ordered Sn₀.₇₅Ge₀.₂₅Br₂ [No. 166] / r2SCAN+rVV10 / electron mass (in the ab plane) 0.33 m_e / electron mass (along c) 2.0 m_e
C₁₂H₂₈Cl₂CuN₄O₂ [No. 2] / r2SCAN+rVV10 / electron mass (at 22° from a) 34 m_e / electron mass (at 17° from the normal to the ac plane) 46 m_e
C₅H₉N₂O₈Tm [No. 20] / r2SCAN+rVV10 / electron mass (along c) 2.8 m_e / electron mass (along a) 8.0 m_e / electron mass (along b) 36 m_e
trirhenium nonaiodide [No. 11] / r2SCAN+rVV10 / electron mass (along b) 5.7 m_e / electron mass (at 9° from a) 6.1 m_e / electron mass (at 9° from the normal to the ab plane) 28 m_e
BaRuF₆ [No. 166] / r2SCAN / electron mass (in the ab plane) 47 m_e / electron mass (along c) 25 m_e
γ0-lithium zinc orthosilicate / r2SCAN / electron mass (along b) 0.46 m_e / electron mass (normal to the bc plane) 0.48 m_e / electron mass (along c) 0.52 m_e
Na₂TlTaO₄ [No. 121] / r2SCAN / electron mass (in the ab plane) 0.58 m_e / electron mass (along c) 0.94 m_e
MgFe₂PaO₆ [No. 146] / r2SCAN+U / electron mass (in the ab plane) 5.5 m_e / electron mass (along c) 8.8 m_e
Ag₃SbTe₃ [No. 148] / r2SCAN+rVV10 / electron mass (in the ab plane) 0.21 m_e / electron mass (along c) 0.25 m_e
LiHoSe₂ [No. 166] / r2SCAN / electron mass (in the ab plane) 0.40 m_e / electron mass (along c) 0.54 m_e
gillardite (Cu₃Ni(OH)₆Cl₂) / r2SCAN+U / electron mass (in the ab plane) 22 m_e / electron mass (along c) 18 m_e
KTlF3 [P-1] / r2SCAN / electron mass (at 8° from the normal to the ac plane) 0.74 m_e / electron mass (along c) 1.0 m_e / electron mass (at 27° from the normal to the bc plane) 1.2 m_e
Rb2SrCeTe4 [P2/m] / r2SCAN+rVV10 / electron mass (along b) 11 m_e
CoMnV₄O₁₂ [No. 1] / r2SCAN+U / electron mass (at 16° from [111]) 3.2 m_e / electron mass (at 15° from [1−1−1]) 8.0 m_e / electron mass (along [01−1]) 9.8 m_e
TlHfSe2F [P21/m] / r2SCAN+rVV10 / electron mass (along b) 0.26 m_e / electron mass (at 6° from c) 3.4 m_e / electron mass (at 6° from the normal to the bc plane) 22 m_e
Ba₂ZnPuS₅ [No. 36] / r2SCAN+rVV10 / electron mass (along a) 4.0 m_e / electron mass (along b) 11 m_e / electron mass (along c) 36 m_e
Zn2B2O5 [P-1] / r2SCAN / electron mass (at 9° from the normal to the bc plane) 0.39 m_e / electron mass (at 8° from c) 0.47 m_e / electron mass (at 10° from the normal to the ac plane) 0.49 m_e
C₁₃H₁₄O₆ [No. 2] / r2SCAN+rVV10 / electron mass (at 4° from a) 1.7 m_e / electron mass (at 4° from the normal to the ac plane) 7.0 m_e
C6H4Cl3CsN2O3 [P21/m] / r2SCAN+rVV10 / electron mass (at 16° from [101]) 3.0 m_e / electron mass (at 12° from [10−1]) 8.4 m_e / electron mass (along b) 9.3 m_e
TlFe(PO₄)₂ [No. 119] / r2SCAN+U / electron mass (in the ab plane) 25 m_e / electron mass (along c) 9.2 m_e
gallium orthotantalate [No. 12] / r2SCAN / electron mass (at 13° from a) 1.2 m_e / electron mass (along b) 1.3 m_e / electron mass (at 13° from the normal to the ab plane) 6.3 m_e
La₂PdO₄ [No. 64] / r2SCAN / electron mass (along b) 1.3 m_e / electron mass (along c) 1.3 m_e
CH₆GeI₃N₃ [No. 14] / r2SCAN+rVV10 / electron mass (at 5° from a) 0.75 m_e / electron mass (at 5° from the normal to the ab plane) 1.1 m_e / electron mass (along b) 8.4 m_e
Si(NH₃)₂F₄·2NH₃ [No. 64] / r2SCAN+rVV10 / electron mass (along c) 0.55 m_e / electron mass (along b) 0.57 m_e / electron mass (along a) 0.57 m_e
K₃AuSn₄ [No. 59] / r2SCAN / electron mass (along a) 0.21 m_e / electron mass (along c) 0.37 m_e / electron mass (along b) 1.2 m_e
Rb₂CePmS₄ [No. 10] / r2SCAN+rVV10 / electron mass (along b) 0.73 m_e / electron mass (at 14° from a) 0.76 m_e / electron mass (at 14° from the normal to the ab plane) 0.80 m_e
IrH2Br6 [C2/c] / r2SCAN+rVV10 / electron mass (at 9° from the normal to the bc plane) 11 m_e / electron mass (along b) 11 m_e / electron mass (at 9° from c) 24 m_e
Fr2Na3H5 [C2/m] / r2SCAN / electron mass (along b) 0.46 m_e / electron mass (at 10° from c) 0.54 m_e / electron mass (at 10° from the normal to the bc plane) 0.69 m_e
Rb₃Ca₂SnCl₉ [No. 164] / r2SCAN+rVV10 / electron mass (in the ab plane) 0.66 m_e / electron mass (along c) 4.7 m_e
AgScS₂ [No. 164] / r2SCAN / electron mass (in the ab plane) 0.55 m_e / electron mass (along c) 0.76 m_e
MgZrPd₂Sb₂ [No. 122] / r2SCAN / electron mass (in the ab plane) 0.51 m_e / electron mass (along c) 9.0 m_e
LiMnHfS₄ [No. 74] / r2SCAN / electron mass (along a) 0.59 m_e / electron mass (along c) 0.95 m_e / electron mass (along b) 2.7 m_e